Relaxed structures from a DFT study of these cases:
- a 2-atom Al cluster on bare rutile TiO2(110)
- a single Al adatom on bare rutile TiO2(110)
- a 3-atom Al cluster on bare rutile TiO2(110)
- a 4-atom Al cluster on bare rutile TiO2(110)
- a 5-atom Al cluster on bare rutile TiO2(110)
- a 6-atom Al cluster on bare rutile TiO2(110)

They can include metastable forms and reference structures, such as a clean host or a free molecule. Learned potentials proposed many of the starting structures, and made any amorphous part.

A slab (Al5H12O78Ti36, net moment 12 μB), relaxed in PBEsol with the first 54 atoms held:
131
Lattice="10.9719 0 0 3.3121 10.4601 0 0 0 28.6" pbc="T T F"
H 0.693 0.504 2
H 3.074 2.247 2
H 5.455 3.991 2
H 7.836 5.734 2
H 10.216 7.477 2
H 12.597 9.221 2
H 6.2 1.511 2.433
O 2.484 1.582 2.391
O 4.865 3.325 2.391
H 8.581 3.255 2.433
H 10.962 4.998 2.433
O 7.245 5.068 2.391
H 2.371 6.741 2.433
O 9.626 6.812 2.391
H 4.751 8.485 2.433
O 12.007 8.555 2.391
H 7.132 10.228 2.433
O 3.415 10.298 2.391
O 6.676 0.872 3.001
O 9.057 2.615 3.001
O 11.438 4.358 3.001
O 2.846 6.102 3.001
O 5.227 7.845 3.001
O 7.608 9.588 3.001
Ti 0 0 4.27
Ti 5.486 0 4.27
O 9.032 0.152 4.27
O 4.321 1.591 4.27
Ti 2.381 1.743 4.27
Ti 7.867 1.743 4.27
O 11.413 1.895 4.27
O 6.701 3.335 4.27
Ti 4.761 3.487 4.27
Ti 10.247 3.487 4.27
O 2.821 3.639 4.27
O 9.082 5.078 4.27
Ti 1.656 5.23 4.27
Ti 7.142 5.23 4.27
O 5.202 5.382 4.27
O 11.463 6.822 4.27
Ti 4.037 6.973 4.27
Ti 9.523 6.973 4.27
O 7.583 7.125 4.27
O 2.871 8.565 4.27
Ti 6.417 8.717 4.27
Ti 11.903 8.717 4.27
O 9.964 8.869 4.27
O 5.252 10.308 4.27
O 6.676 0.872 5.538
O 9.057 2.615 5.538
O 11.438 4.358 5.538
O 2.846 6.102 5.538
O 5.227 7.845 5.538
O 7.608 9.588 5.538
O 2.484 1.713 6.324
O 4.799 3.479 6.287
O 11.855 8.573 6.346
O 3.405 10.405 6.344
O 7.171 5.182 6.359
O 9.641 6.985 6.365
Ti 13.1 9.407 7.31
Ti 1.35 0.787 7.423
Ti 6.663 0.803 7.442
Ti 9.044 2.632 7.406
Ti 11.42 4.41 7.401
Ti 2.781 6.116 7.392
Ti 8.485 6.062 7.369
Ti 5.2 7.862 7.385
Ti 7.675 9.591 7.428
Ti 6.018 4.199 7.495
Ti 3.739 2.535 7.561
O 8.692 0.656 7.654
O 11.058 2.428 7.685
O 9.49 4.494 7.745
O 4.772 5.898 7.749
O 7.168 7.636 7.742
O 3.301 7.979 7.741
O 7.139 2.721 7.803
O 2.437 4.157 7.755
O 9.585 9.386 7.783
O 5.7 9.712 7.79
O 4.76 0.987 7.865
O 11.868 6.25 7.893
Ti 10.724 7.829 7.906
O 9.214 6.902 9.029
O 12.125 8.988 9.005
O 10.996 0.227 9.118
O 2.298 1.908 9.098
O 4.723 3.652 9.111
O 6.957 5.372 9.152
Al 8.881 0.425 9.45
Al 11.182 2.151 9.484
Al 2.506 3.915 9.544
Al 4.943 5.641 9.538
Al 7.316 7.405 9.539
O 9.366 2.207 9.789
O 11.675 3.911 9.88
O 5.437 7.385 9.94
O 7.132 0.667 9.957
O 3.092 5.622 9.952
O 7.668 9.137 10.059
Ti 9.871 6.77 10.805
Ti 12.134 8.389 10.813
Ti 2.668 1.421 10.957
Ti 5.047 3.176 10.972
Ti 7.432 4.972 10.971
Ti 3.608 10.166 10.961
O 4.591 1.312 11.174
O 0.638 1.7 11.245
O 12.609 10.386 11.2
O 3.018 3.395 11.261
O 9.369 4.886 11.304
O 5.386 5.175 11.293
O 11.756 6.543 11.34
O 7.803 6.905 11.272
O 3.108 8.311 11.339
O 10.259 8.596 11.297
Ti 9.221 10.267 11.28
O 6.948 3.151 11.414
O 5.47 10.108 11.532
Ti 8.084 1.639 11.635
Ti 10.539 3.455 11.73
Ti 2.015 5.211 11.806
Ti 4.418 6.984 11.773
Ti 6.832 8.748 11.778
O 6.928 0.651 12.55
O 9.361 2.464 12.654
O 8.07 9.526 12.667
O 11.781 4.21 12.761
O 3.221 5.993 12.807
O 5.601 7.715 12.804

A slab (Al5H12O78Ti36, net moment 12 μB), relaxed in rev-vdW-DF2 with the first 54 atoms held:
131
Lattice="10.9719 0 0 3.3121 10.4601 0 0 0 28.6" pbc="T T F"
H 0.693 0.504 2
H 3.074 2.247 2
H 5.455 3.991 2
H 7.836 5.734 2
H 10.216 7.477 2
H 12.597 9.221 2
H 6.2 1.511 2.433
O 2.484 1.582 2.391
O 4.865 3.325 2.391
H 8.581 3.255 2.433
H 10.962 4.998 2.433
O 7.245 5.068 2.391
H 2.371 6.741 2.433
O 9.626 6.812 2.391
H 4.751 8.485 2.433
O 12.007 8.555 2.391
H 7.132 10.228 2.433
O 3.415 10.298 2.391
O 6.676 0.872 3.001
O 9.057 2.615 3.001
O 11.438 4.358 3.001
O 2.846 6.102 3.001
O 5.227 7.845 3.001
O 7.608 9.588 3.001
Ti 0 0 4.27
Ti 5.486 0 4.27
O 9.032 0.152 4.27
O 4.321 1.591 4.27
Ti 2.381 1.743 4.27
Ti 7.867 1.743 4.27
O 11.413 1.895 4.27
O 6.701 3.335 4.27
Ti 4.761 3.487 4.27
Ti 10.247 3.487 4.27
O 2.821 3.639 4.27
O 9.082 5.078 4.27
Ti 1.656 5.23 4.27
Ti 7.142 5.23 4.27
O 5.202 5.382 4.27
O 11.463 6.822 4.27
Ti 4.037 6.973 4.27
Ti 9.523 6.973 4.27
O 7.583 7.125 4.27
O 2.871 8.565 4.27
Ti 6.417 8.717 4.27
Ti 11.903 8.717 4.27
O 9.964 8.869 4.27
O 5.252 10.308 4.27
O 6.676 0.872 5.538
O 9.057 2.615 5.538
O 11.438 4.358 5.538
O 2.846 6.102 5.538
O 5.227 7.845 5.538
O 7.608 9.588 5.538
O 2.466 1.73 6.342
O 4.798 3.5 6.3
O 7.162 5.205 6.376
O 9.621 6.996 6.384
O 11.862 8.6 6.367
O 3.389 10.42 6.36
Ti 6.655 0.817 7.442
Ti 9.04 2.646 7.422
Ti 11.416 4.422 7.42
Ti 2.78 6.131 7.411
Ti 8.47 6.078 7.409
Ti 5.197 7.874 7.397
Ti 13.094 9.429 7.365
Ti 7.668 9.605 7.433
Ti 1.337 0.799 7.453
Ti 6.011 4.219 7.538
Ti 3.736 2.562 7.58
O 8.675 0.67 7.715
O 11.051 2.44 7.719
O 7.127 2.73 7.838
O 2.434 4.172 7.791
O 9.483 4.509 7.78
O 4.77 5.915 7.794
O 7.165 7.657 7.804
O 3.298 7.996 7.786
O 9.576 9.402 7.823
O 5.699 9.727 7.827
O 4.751 1.003 7.887
O 11.863 6.268 7.923
Ti 10.719 7.841 7.94
O 2.29 1.919 9.145
O 9.209 6.911 9.085
O 12.109 8.999 9.065
O 10.984 0.236 9.158
O 4.702 3.659 9.16
O 6.945 5.375 9.2
Al 8.861 0.455 9.52
Al 11.174 2.177 9.529
Al 2.501 3.941 9.591
Al 4.929 5.672 9.595
Al 7.309 7.43 9.609
O 9.366 2.226 9.849
O 11.674 3.928 9.924
O 3.09 5.642 10.001
O 5.442 7.404 10.016
O 7.118 0.668 10.063
O 7.688 9.15 10.167
Ti 9.864 6.748 10.869
Ti 12.127 8.379 10.877
Ti 2.652 1.419 11.015
Ti 5.039 3.179 11.037
Ti 7.421 4.956 11.028
Ti 3.602 10.156 11.013
O 4.578 1.309 11.224
O 0.625 1.701 11.298
O 3 3.404 11.319
O 7.795 6.894 11.338
Ti 9.164 10.232 11.316
O 12.602 10.389 11.268
O 9.359 4.862 11.366
O 5.372 5.18 11.355
O 11.753 6.523 11.405
O 3.101 8.296 11.411
O 10.252 8.58 11.366
O 6.939 3.138 11.497
O 5.462 10.098 11.602
Ti 8.03 1.582 11.764
Ti 10.493 3.402 11.826
Ti 1.98 5.168 11.905
Ti 4.389 6.955 11.881
Ti 6.804 8.719 11.896
O 6.874 0.611 12.659
O 9.336 2.425 12.779
O 8.043 9.507 12.774
O 11.745 4.174 12.862
O 3.193 5.961 12.914
O 5.574 7.686 12.929

A slab (Al5H12O78Ti36, net moment 3.9 μB), relaxed in PBEsol with the first 54 atoms held:
131
Lattice="10.9719 0 0 3.3121 10.4601 0 0 0 28.6" pbc="T T F"
H 0.693 0.504 2
H 3.074 2.247 2
H 5.455 3.991 2
H 7.836 5.734 2
H 10.216 7.477 2
H 12.597 9.221 2
H 6.2 1.511 2.433
O 2.484 1.582 2.391
O 4.865 3.325 2.391
H 8.581 3.255 2.433
H 10.962 4.998 2.433
O 7.245 5.068 2.391
H 2.371 6.741 2.433
O 9.626 6.812 2.391
H 4.751 8.485 2.433
O 12.007 8.555 2.391
H 7.132 10.228 2.433
O 3.415 10.298 2.391
O 6.676 0.872 3.001
O 9.057 2.615 3.001
O 11.438 4.358 3.001
O 2.846 6.102 3.001
O 5.227 7.845 3.001
O 7.608 9.588 3.001
Ti 0 0 4.27
Ti 5.486 0 4.27
O 9.032 0.152 4.27
O 4.321 1.591 4.27
Ti 2.381 1.743 4.27
Ti 7.867 1.743 4.27
O 11.413 1.895 4.27
O 6.701 3.335 4.27
Ti 4.761 3.487 4.27
Ti 10.247 3.487 4.27
O 2.821 3.639 4.27
O 9.082 5.078 4.27
Ti 1.656 5.23 4.27
Ti 7.142 5.23 4.27
O 5.202 5.382 4.27
O 11.463 6.822 4.27
Ti 4.037 6.973 4.27
Ti 9.523 6.973 4.27
O 7.583 7.125 4.27
O 2.871 8.565 4.27
Ti 6.417 8.717 4.27
Ti 11.903 8.717 4.27
O 9.964 8.869 4.27
O 5.252 10.308 4.27
O 6.676 0.872 5.538
O 9.057 2.615 5.538
O 11.438 4.358 5.538
O 2.846 6.102 5.538
O 5.227 7.845 5.538
O 7.608 9.588 5.538
O 2.401 1.732 6.327
O 4.776 3.47 6.319
O 7.168 5.222 6.319
O 9.543 6.961 6.315
O 11.918 8.701 6.32
O 3.338 10.452 6.319
O 8.635 0.699 7.542
Ti 1.205 0.866 7.488
Ti 6.697 0.876 7.529
Ti 3.589 2.612 7.489
Ti 9.061 2.596 7.529
Ti 5.97 4.354 7.464
Ti 11.445 4.357 7.495
O 4.81 5.932 7.542
Ti 2.872 6.099 7.529
Ti 8.356 6.102 7.491
Ti 5.225 7.833 7.529
Ti 10.722 7.836 7.491
Ti 7.624 9.575 7.495
Ti 13.109 9.583 7.464
O 4.745 1.021 7.598
O 11.017 2.446 7.586
O 7.127 2.769 7.553
O 2.425 4.189 7.586
O 9.504 4.503 7.593
O 11.893 6.253 7.593
O 7.181 7.675 7.581
O 3.292 7.996 7.554
O 9.571 9.424 7.581
O 5.677 9.738 7.598
O 2.394 1.738 8.875
O 4.788 3.491 8.877
O 7.147 5.218 8.874
O 9.537 6.968 8.875
O 11.926 8.718 8.874
O 3.312 10.445 8.877
O 6.755 0.937 9.616
O 9.013 2.522 9.616
O 11.449 4.353 9.591
O 2.957 6.123 9.617
O 5.15 7.798 9.616
O 7.631 9.568 9.591
Ti 5.483 0.176 10.656
Ti 2.396 1.734 10.656
Ti 10.281 3.288 10.656
Ti 4.806 3.498 10.675
Ti 1.845 5.145 10.657
Ti 7.074 5.16 10.655
Ti 9.538 6.963 10.676
Ti 6.26 8.779 10.655
Ti 12.002 8.768 10.655
Ti 14.272 10.43 10.674
O 4.306 1.594 11.036
O 11.46 1.873 11.04
O 2.84 3.596 11.04
O 5.266 10.331 11.035
O 9.079 0.159 11.13
O 6.687 3.307 11.126
O 9.057 5.059 11.075
O 5.192 5.348 11.132
O 11.499 6.848 11.075
O 7.578 7.079 11.079
O 2.914 8.578 11.125
O 10.02 8.868 11.077
Ti 7.882 1.732 11.181
Ti 4.052 6.962 11.181
O 6.639 0.603 12.247
O 9.125 2.865 12.247
O 2.598 6.121 12.248
O 5.506 7.808 12.247
O 11.319 4.533 12.317
O 7.758 9.395 12.317
Al 9.557 4.576 12.81
Al 11.809 6.226 12.81
Al 7.267 7.704 12.812
Al 9.52 9.352 12.811
Al 9.539 6.963 14.036

A slab (Al5H12O78Ti36, net moment 3.8 μB), relaxed in rev-vdW-DF2 with the first 54 atoms held:
131
Lattice="10.9719 0 0 3.3121 10.4601 0 0 0 28.6" pbc="T T F"
H 0.693 0.504 2
H 3.074 2.247 2
H 5.455 3.991 2
H 7.836 5.734 2
H 10.216 7.477 2
H 12.597 9.221 2
H 6.2 1.511 2.433
O 2.484 1.582 2.391
O 4.865 3.325 2.391
H 8.581 3.255 2.433
H 10.962 4.998 2.433
O 7.245 5.068 2.391
H 2.371 6.741 2.433
O 9.626 6.812 2.391
H 4.751 8.485 2.433
O 12.007 8.555 2.391
H 7.132 10.228 2.433
O 3.415 10.298 2.391
O 6.676 0.872 3.001
O 9.057 2.615 3.001
O 11.438 4.358 3.001
O 2.846 6.102 3.001
O 5.227 7.845 3.001
O 7.608 9.588 3.001
Ti 0 0 4.27
Ti 5.486 0 4.27
O 9.032 0.152 4.27
O 4.321 1.591 4.27
Ti 2.381 1.743 4.27
Ti 7.867 1.743 4.27
O 11.413 1.895 4.27
O 6.701 3.335 4.27
Ti 4.761 3.487 4.27
Ti 10.247 3.487 4.27
O 2.821 3.639 4.27
O 9.082 5.078 4.27
Ti 1.656 5.23 4.27
Ti 7.142 5.23 4.27
O 5.202 5.382 4.27
O 11.463 6.822 4.27
Ti 4.037 6.973 4.27
Ti 9.523 6.973 4.27
O 7.583 7.125 4.27
O 2.871 8.565 4.27
Ti 6.417 8.717 4.27
Ti 11.903 8.717 4.27
O 9.964 8.869 4.27
O 5.252 10.308 4.27
O 6.676 0.872 5.538
O 9.057 2.615 5.538
O 11.438 4.358 5.538
O 2.846 6.102 5.538
O 5.227 7.845 5.538
O 7.608 9.588 5.538
O 2.4 1.733 6.339
O 4.775 3.472 6.333
O 7.165 5.223 6.333
O 9.542 6.963 6.332
O 11.918 8.703 6.334
O 3.337 10.453 6.333
Ti 1.206 0.867 7.513
Ti 3.588 2.611 7.514
Ti 5.966 4.352 7.495
Ti 11.444 4.357 7.507
Ti 8.351 6.099 7.512
Ti 10.726 7.838 7.512
Ti 7.623 9.575 7.507
Ti 13.112 9.585 7.495
O 8.636 0.699 7.568
Ti 6.696 0.875 7.553
O 4.743 1.022 7.62
O 11.017 2.448 7.608
Ti 9.06 2.597 7.553
O 7.124 2.771 7.579
O 2.423 4.19 7.608
O 9.502 4.506 7.613
O 4.809 5.932 7.567
Ti 2.87 6.1 7.553
O 11.89 6.255 7.613
O 7.181 7.675 7.601
Ti 5.226 7.833 7.553
O 3.291 7.999 7.58
O 9.57 9.424 7.601
O 5.677 9.74 7.62
O 2.393 1.739 8.915
O 4.785 3.491 8.914
O 7.151 5.223 8.913
O 9.536 6.969 8.918
O 11.92 8.715 8.913
O 3.313 10.447 8.915
O 11.444 4.36 9.632
O 7.635 9.562 9.631
O 6.751 0.924 9.661
O 9.016 2.537 9.661
O 2.942 6.125 9.662
O 5.164 7.797 9.661
Ti 5.49 0.16 10.707
Ti 2.396 1.735 10.71
Ti 10.273 3.306 10.708
Ti 4.803 3.497 10.722
Ti 1.83 5.158 10.709
Ti 7.082 5.166 10.705
Ti 9.537 6.964 10.722
Ti 6.273 8.768 10.707
Ti 11.993 8.762 10.705
Ti 14.273 10.432 10.722
O 4.308 1.586 11.09
O 11.456 1.881 11.096
O 2.833 3.602 11.096
O 5.272 10.326 11.09
O 9.074 0.16 11.183
O 6.691 3.307 11.179
O 9.066 5.055 11.163
O 5.192 5.353 11.185
O 11.5 6.838 11.163
O 7.576 7.091 11.166
O 2.912 8.575 11.178
O 10.01 8.873 11.165
Ti 7.881 1.733 11.259
Ti 4.052 6.963 11.259
O 6.64 0.625 12.327
O 9.122 2.844 12.327
O 2.619 6.117 12.328
O 5.484 7.813 12.327
O 11.319 4.531 12.422
O 7.756 9.398 12.422
Al 9.556 4.546 12.915
Al 11.837 6.216 12.916
Al 7.237 7.713 12.916
Al 9.518 9.383 12.916
Al 9.538 6.965 14.137

A slab (Al6H12O78Ti36, net moment 6 μB), relaxed in r2SCAN+rVV10 with the first 54 atoms held:
132
Lattice="10.9719 0 0 3.3121 10.4601 0 0 0 28.6" pbc="T T F"
H 0.693 0.504 2
H 3.074 2.247 2
H 5.455 3.991 2
H 7.836 5.734 2
H 10.216 7.477 2
H 12.597 9.221 2
H 6.2 1.511 2.433
O 2.484 1.582 2.391
O 4.865 3.325 2.391
H 8.581 3.255 2.433
H 10.962 4.998 2.433
O 7.245 5.068 2.391
H 2.371 6.741 2.433
O 9.626 6.812 2.391
H 4.751 8.485 2.433
O 12.007 8.555 2.391
H 7.132 10.228 2.433
O 3.415 10.298 2.391
O 6.676 0.872 3.001
O 9.057 2.615 3.001
O 11.438 4.358 3.001
O 2.846 6.102 3.001
O 5.227 7.845 3.001
O 7.608 9.588 3.001
Ti 0 0 4.27
Ti 5.486 0 4.27
O 9.032 0.152 4.27
O 4.321 1.591 4.27
Ti 2.381 1.743 4.27
Ti 7.867 1.743 4.27
O 11.413 1.895 4.27
O 6.701 3.335 4.27
Ti 4.761 3.487 4.27
Ti 10.247 3.487 4.27
O 2.821 3.639 4.27
O 9.082 5.078 4.27
Ti 1.656 5.23 4.27
Ti 7.142 5.23 4.27
O 5.202 5.382 4.27
O 11.463 6.822 4.27
Ti 4.037 6.973 4.27
Ti 9.523 6.973 4.27
O 7.583 7.125 4.27
O 2.871 8.565 4.27
Ti 6.417 8.717 4.27
Ti 11.903 8.717 4.27
O 9.964 8.869 4.27
O 5.252 10.308 4.27
O 6.676 0.872 5.538
O 9.057 2.615 5.538
O 11.438 4.358 5.538
O 2.846 6.102 5.538
O 5.227 7.845 5.538
O 7.608 9.588 5.538
O 2.399 1.73 6.308
O 4.783 3.478 6.296
O 7.159 5.22 6.312
O 9.539 6.961 6.296
O 11.924 8.709 6.31
O 3.33 10.447 6.314
Ti 1.214 0.87 7.468
Ti 3.597 2.618 7.475
Ti 9.064 2.62 7.513
Ti 5.961 4.342 7.469
Ti 8.36 6.102 7.471
Ti 5.245 7.823 7.514
Ti 10.719 7.828 7.476
Ti 13.103 9.577 7.466
O 8.642 0.707 7.574
Ti 6.689 0.852 7.568
O 4.748 1.027 7.58
O 11.006 2.439 7.568
O 7.124 2.766 7.577
O 2.421 4.188 7.559
Ti 11.458 4.347 7.574
O 9.496 4.506 7.565
O 4.813 5.938 7.552
Ti 2.854 6.096 7.577
O 11.886 6.252 7.575
O 7.186 7.678 7.566
O 3.303 8 7.582
O 9.564 9.417 7.569
Ti 7.616 9.591 7.567
O 5.671 9.739 7.582
O 2.392 1.741 8.846
O 4.784 3.497 8.823
O 9.523 6.956 8.822
O 11.919 8.708 8.848
O 7.155 5.226 8.894
O 3.328 10.452 8.872
O 6.704 0.843 9.617
O 9.051 2.643 9.608
O 11.43 4.343 9.593
O 2.887 6.07 9.588
O 5.26 7.808 9.6
O 7.616 9.596 9.624
Ti 2.404 1.739 10.642
Ti 4.624 3.374 10.644
Ti 9.687 7.078 10.645
Ti 11.912 8.711 10.642
Ti 7.157 5.222 10.66
Ti 3.329 10.451 10.65
Ti 7.96 1.664 10.796
Ti 6.335 8.766 10.795
Ti 10.374 3.422 10.86
Ti 3.941 7.018 10.88
O 9.081 0.146 11.019
O 11.424 1.85 11.041
Ti 1.692 5.242 10.968
O 5.235 10.301 11.02
Ti 8.8 10.444 10.996
O 4.274 1.521 11.064
O 6.7 3.356 11.133
O 2.755 3.583 11.073
O 9.064 5.104 11.143
O 11.553 6.858 11.069
O 7.611 7.094 11.136
O 2.888 8.593 11.051
O 10.043 8.927 11.07
O 5.248 5.347 11.159
O 6.578 1.063 12.195
O 9.068 2.583 12.194
O 11.258 4.52 12.225
O 5.254 7.875 12.205
O 7.746 9.386 12.207
O 3.044 5.899 12.252
Al 6.142 2.694 12.857
Al 4.481 4.993 12.893
Al 9.836 5.442 12.874
Al 8.176 7.749 12.858
Al 8.462 3.421 13.642
Al 5.858 7.02 13.645

A slab (Al6H12O78Ti36, net moment 8 μB), relaxed in r2SCAN+rVV10 with the first 54 atoms held:
132
Lattice="10.9719 0 0 3.3121 10.4601 0 0 0 28.6" pbc="T T F"
H 0.693 0.504 2
H 3.074 2.247 2
H 5.455 3.991 2
H 7.836 5.734 2
H 10.216 7.477 2
H 12.597 9.221 2
H 6.2 1.511 2.433
O 2.484 1.582 2.391
O 4.865 3.325 2.391
H 8.581 3.255 2.433
H 10.962 4.998 2.433
O 7.245 5.068 2.391
H 2.371 6.741 2.433
O 9.626 6.812 2.391
H 4.751 8.485 2.433
O 12.007 8.555 2.391
H 7.132 10.228 2.433
O 3.415 10.298 2.391
O 6.676 0.872 3.001
O 9.057 2.615 3.001
O 11.438 4.358 3.001
O 2.846 6.102 3.001
O 5.227 7.845 3.001
O 7.608 9.588 3.001
Ti 0 0 4.27
Ti 5.486 0 4.27
O 9.032 0.152 4.27
O 4.321 1.591 4.27
Ti 2.381 1.743 4.27
Ti 7.867 1.743 4.27
O 11.413 1.895 4.27
O 6.701 3.335 4.27
Ti 4.761 3.487 4.27
Ti 10.247 3.487 4.27
O 2.821 3.639 4.27
O 9.082 5.078 4.27
Ti 1.656 5.23 4.27
Ti 7.142 5.23 4.27
O 5.202 5.382 4.27
O 11.463 6.822 4.27
Ti 4.037 6.973 4.27
Ti 9.523 6.973 4.27
O 7.583 7.125 4.27
O 2.871 8.565 4.27
Ti 6.417 8.717 4.27
Ti 11.903 8.717 4.27
O 9.964 8.869 4.27
O 5.252 10.308 4.27
O 6.676 0.872 5.538
O 9.057 2.615 5.538
O 11.438 4.358 5.538
O 2.846 6.102 5.538
O 5.227 7.845 5.538
O 7.608 9.588 5.538
O 2.395 1.7 6.331
O 4.797 3.449 6.315
O 7.172 5.195 6.313
O 9.55 6.947 6.312
O 11.939 8.695 6.311
O 3.359 10.441 6.333
O 8.641 0.687 7.528
Ti 1.212 0.855 7.536
Ti 6.716 0.871 7.508
Ti 3.59 2.586 7.472
Ti 9.082 2.59 7.519
O 2.44 4.169 7.514
Ti 5.964 4.346 7.478
Ti 11.471 4.35 7.544
Ti 2.845 6.065 7.541
Ti 8.355 6.079 7.481
O 7.2 7.664 7.515
Ti 5.254 7.821 7.521
Ti 10.727 7.838 7.456
Ti 7.616 9.559 7.489
Ti 13.137 9.577 7.478
O 4.748 1.005 7.626
O 11.025 2.43 7.592
O 7.133 2.766 7.607
O 9.506 4.498 7.633
O 4.811 5.919 7.564
O 11.883 6.257 7.576
O 3.311 7.997 7.634
O 9.573 9.415 7.572
O 5.68 9.729 7.613
O 11.906 8.729 8.839
O 10.94 0.015 8.925
O 2.42 1.735 8.895
O 4.755 3.476 8.873
O 7.133 5.263 8.853
O 9.513 7.004 8.887
O 6.775 0.862 9.604
O 9.105 2.457 9.649
O 11.596 4.328 9.587
O 2.824 5.991 9.588
O 5.357 7.794 9.62
O 7.628 9.447 9.609
Ti 8.861 10.385 10.531
Ti 10.503 3.371 10.648
Ti 7.178 5.181 10.635
Ti 3.921 6.996 10.63
Ti 11.988 8.572 10.602
Ti 2.414 1.717 10.697
Ti 4.735 3.454 10.666
Ti 9.595 6.966 10.681
Ti 14.275 10.441 10.742
O 9.153 5.012 10.945
O 6.679 3.304 11.033
O 2.894 8.517 10.961
Ti 6.314 8.677 11.04
Ti 7.946 1.93 11.055
O 11.488 1.854 11.12
O 5.244 5.353 11.136
O 11.518 6.808 11.108
O 10.084 8.934 11.145
O 5.284 10.272 11.087
O 4.369 1.506 11.197
O 2.852 3.55 11.22
Ti 1.742 5.181 11.196
O 7.673 7.009 11.467
O 12.218 10.403 11.546
O 6.566 0.906 12.238
O 9.049 2.802 12.248
O 11.194 4.376 12.239
O 5.207 7.773 12.185
O 7.769 9.642 12.244
O 3.197 6.068 12.278
Al 9.449 4.522 12.732
Al 10.799 9.915 12.706
Al 4.963 6.097 12.829
Al 4.833 0.928 12.968
Al 7.635 6.418 13.374
Al 8.534 8.852 13.747

A slab (Al6H12O78Ti36, net moment 6 μB), relaxed in r2SCAN+rVV10 with the first 54 atoms held:
132
Lattice="10.9719 0 0 3.3121 10.4601 0 0 0 28.6" pbc="T T F"
H 0.693 0.504 2
H 3.074 2.247 2
H 5.455 3.991 2
H 7.836 5.734 2
H 10.216 7.477 2
H 12.597 9.221 2
H 6.2 1.511 2.433
O 2.484 1.582 2.391
O 4.865 3.325 2.391
H 8.581 3.255 2.433
H 10.962 4.998 2.433
O 7.245 5.068 2.391
H 2.371 6.741 2.433
O 9.626 6.812 2.391
H 4.751 8.485 2.433
O 12.007 8.555 2.391
H 7.132 10.228 2.433
O 3.415 10.298 2.391
O 6.676 0.872 3.001
O 9.057 2.615 3.001
O 11.438 4.358 3.001
O 2.846 6.102 3.001
O 5.227 7.845 3.001
O 7.608 9.588 3.001
Ti 0 0 4.27
Ti 5.486 0 4.27
O 9.032 0.152 4.27
O 4.321 1.591 4.27
Ti 2.381 1.743 4.27
Ti 7.867 1.743 4.27
O 11.413 1.895 4.27
O 6.701 3.335 4.27
Ti 4.761 3.487 4.27
Ti 10.247 3.487 4.27
O 2.821 3.639 4.27
O 9.082 5.078 4.27
Ti 1.656 5.23 4.27
Ti 7.142 5.23 4.27
O 5.202 5.382 4.27
O 11.463 6.822 4.27
Ti 4.037 6.973 4.27
Ti 9.523 6.973 4.27
O 7.583 7.125 4.27
O 2.871 8.565 4.27
Ti 6.417 8.717 4.27
Ti 11.903 8.717 4.27
O 9.964 8.869 4.27
O 5.252 10.308 4.27
O 6.676 0.872 5.538
O 9.057 2.615 5.538
O 11.438 4.358 5.538
O 2.846 6.102 5.538
O 5.227 7.845 5.538
O 7.608 9.588 5.538
O 2.408 1.736 6.316
O 4.78 3.466 6.279
O 7.18 5.229 6.295
O 9.533 6.955 6.327
O 11.921 8.703 6.324
O 3.335 10.45 6.325
Ti 1.248 0.89 7.461
Ti 6.678 0.853 7.507
Ti 3.642 2.649 7.509
Ti 9.066 2.612 7.495
Ti 5.95 4.339 7.548
Ti 11.465 4.353 7.513
Ti 2.845 6.09 7.507
Ti 8.312 6.067 7.477
Ti 5.243 7.833 7.495
Ti 10.711 7.82 7.492
O 9.57 9.409 7.546
Ti 7.635 9.588 7.514
Ti 13.104 9.58 7.466
O 8.646 0.701 7.586
O 4.745 1.03 7.571
O 11.016 2.439 7.587
O 7.131 2.758 7.608
O 2.435 4.188 7.558
O 9.507 4.507 7.602
O 4.8 5.939 7.594
O 11.877 6.257 7.557
O 7.185 7.676 7.59
O 3.296 8.005 7.598
O 5.669 9.74 7.599
O 2.394 1.738 8.886
O 4.779 3.484 8.933
O 7.175 5.238 8.924
O 9.547 6.977 8.905
O 11.904 8.702 8.878
O 3.324 10.453 8.87
O 6.649 0.799 9.585
O 9.062 2.619 9.606
O 11.518 4.367 9.588
O 2.794 6.062 9.584
O 5.257 7.814 9.605
O 7.667 9.625 9.588
Ti 7.884 1.546 10.648
Ti 3.875 7.02 10.646
Ti 3.323 10.447 10.63
Ti 2.44 1.765 10.677
Ti 4.684 3.409 10.737
Ti 10.436 3.412 10.658
Ti 7.161 5.222 10.695
Ti 9.624 7.026 10.694
Ti 11.865 8.667 10.675
Ti 6.424 8.888 10.658
O 9.09 0.135 11
O 11.415 1.837 11.007
O 2.894 8.596 10.994
O 5.218 10.299 11.001
O 4.311 1.556 11.149
O 6.719 3.345 11.121
O 9.083 5.076 11.122
Ti 1.667 5.217 11.13
O 5.238 5.368 11.123
O 11.499 6.819 11.137
O 7.603 7.097 11.126
O 9.995 8.874 11.144
Ti 8.811 10.445 11.131
O 2.807 3.611 11.155
O 6.79 1.076 12.208
O 11.219 4.321 12.215
O 3.097 6.122 12.208
O 7.527 9.364 12.215
O 8.904 2.842 12.457
O 5.419 7.604 12.457
Al 7.14 2.719 12.889
Al 9.548 4.488 12.893
Al 4.768 5.96 12.89
Al 7.182 7.721 12.895
Al 6.132 4.47 14.442
Al 8.161 5.955 14.447
